* BiRu2AsO6 (space group R3), at 6 GPa: rev-vdW-DF2 V/N 12 Å³ per atom
* rhombohedral MgSi2 (space group R-3m, No. 166), [0001] axis strained by +1.6%, remaining dimensions unchanged: DFT (PBEsol) average DOS within approximately ±0.2 eV of the Fermi level 0.276 states/eV per atom, mean carrier speed at the Fermi energy 7.874 10⁵ m/s, strain-induced change in total energy 1.631 meV/atom, tension-positive uniaxial stress 1.666 GPa